Compound & Space group & Case & Theory & Remark & Work function φ [eV] \\
\hline
Pt2 Se2 Y7 & Imm2 & (010) surface, film thickness 15.1 Å & HSE12 & - & 3.7 \\
Hf3 In3 Zr1 & P63/m & (0001) surface, film thickness 12.5 Å & HISS & - & 4.2 \\
Co1 Ni3 & R-3m & (10-10) surface, film thickness 6.4 Å & hybrid DFT (HSE06) & doubtful: the cells may be in different spin or electronic states, so their differences needn't come from the stated change & 4.1 \\
Rb4Hg2O & C2/m & (010) surface, 6.3 Å film & DFT (r2SCAN) & - & 2.0 \\
VW3Cr4 & P4/mmm & (110) surface, 4.2 Å film & hybrid DFT (HSE06) & - & 4.8 \\
Co4 Ni1 Pd2 Pt3 & P4/mmm & (110) surface, film thickness 3.8 Å & hybrid DFT (HSE06) & - & 4.9 \\
Ru5Rh & C2/m & (100) surface, 12.3 Å film & DFT (r2SCAN) & - & 5.1 \\
Mo1 W2 & - & slab model of the (101) surface, t_film ≈ 12 Å, surface ∥ parent {310}_cubic, outermost W → V & hybrid DFT (HSE06) & - & 3.8 \\
Au5 Cu1 & P-62m & (10-10) surface, film thickness 17.0 Å & DFT (PBEsol) & - & 5.1 \\
Rh5 Zn1 & - & slab model of the (101) surface, t_film ≈ 10 Å, surface ∥ parent {331}_cubic, outermost Rh → Ir & DFT (PBEsol) & - & 5.0 \\
Ca1 Ru1 Y2 & - & slab model of the (110) surface, ~10 Å thick, indexed on the ordered crystal's axes & DFT (r2SCAN) & - & 3.1 \\
Ni3 Ti1 Zn2 & P-3m1 & (10-10) surface, film thickness 7.1 Å & BEEF-vdW & - & 4.2 \\